{"formula": "Al on the Sc site at the Σ11 (113)[1-10] symmetric tilt grain boundary in L1_2 Al3Sc", "case": "antisite atoms at a planar density of 1 per 1.11 nm²", "xc": "RPBE", "remark": "not checked against measurements", "minimum segregation energy over all sites, relative to a substitutional site in bulk Al3Sc (negative if bound) [eV]": -0.84}